free-standing HfO2 slab (parent phase: monoclinic P21/c, orientation: (100), cation layers: 6), after adsorption of 2 NH3 per 27 Å² on each of the two surfaces; HSE06 on r2SCAN+rVV10 geometries (remark: not checked against measurements; sensitive to the arrangement of H; the k-mesh can miss a band edge); two-surface average ionization energy (IE): 5.15 eV
a free-standing (111) film of 5 cation layers cut from polar orthorhombic (Pca21) Hf0.5Zr0.5O2, polar axis c, Hf and Zr in alternate planes, with 5 H2O taken up on each face per 45 Å² cell; r2SCAN+rVV10 (remark: not checked against measurements; some molecules are loosely bound and turn easily; sensitive to the arrangement of H; the k-mesh can miss a band edge); ionisation potential at the positive polar surface: 4.01 eV; IE of the P⁻ face: 6.61 eV; depth of the conduction band minimum below the vacuum level of the positive polar face: 0.68 eV; Eea (negatively polarised face): 3.28 eV; calculated VBM–CBM gap (counting any surface states): 3.3 eV
a free-standing (-111) film of 5 cation layers cut from monoclinic (P21/c) ZrO2, at -3% biaxial strain, bare; r2SCAN+rVV10 (remark: not checked against measurements; the k-mesh can miss a band edge); two-surface average ionization energy (IE): 7.15 eV; average electron affinity (EA) of the top and bottom surfaces: 3.04 eV; calculated VBM–CBM gap (counting any surface states): 4.1 eV